DFT results

We ran optB88-vdW on a (100)-oriented surface of RuCu₅ [C2/m] (15.4 Å slab) and found that its calculated band gap is 0.0 eV.
When a (010)-oriented surface of Mg₃Ag₂Ga₉ [C2/m] (9.6 Å slab) is calculated with HSE12, the calculated band gap is 0.0 eV.
We ran HSE06 hybrid DFT on V₃Ag₂ [I4/mmm] and found that its calculated band gap is 0.0 eV.
When a (101̄0)-oriented surface of Zr₂Ga [P6₃/mmc] (12.5 Å slab) is calculated with HSE06 hybrid DFT, the calculated band gap is 0.0 eV. As measured, bulk Zr2Ga (C16, I4/mcm) has a band gap of 0 eV (a metal, no gap).
When a (111)-oriented surface of Fe₂Rh₆B [Fm3̄m] (8.9 Å slab) is calculated with HSE06 hybrid DFT, the calculated band gap is 0.0 eV.
We ran r2SCAN+SOC on the (100) surface of BaPt2Al2 [P4/nmm] (6.6 Å film) and found that its calculated band gap is 0.0 eV.
We ran HSE12s on V₄Mo [R3̄m] and found that its calculated band gap is 0.0 eV.
When Cu₈Se [I4/mmm] is calculated with HSE06 hybrid DFT, the calculated band gap is 0.0 eV.